crystal; symmetry; theory; lowest optical-branch frequency at the BZ center (negative for an imaginary mode) [cm⁻¹]
Zn2CoSn; P63/mmc; MACE-MPA-0 (machine-learned potential); 66.40